First-principles data

Formula; Space group; Functional; Remark; Lowest zone-center optical phonon frequency (negative if imaginary) [cm^-1]
ZrSiTe; P4/nmm; r2SCAN+rVV10; doubtful: it relaxed to a cell whose proportions differ from the given one's by over 8%; 72.12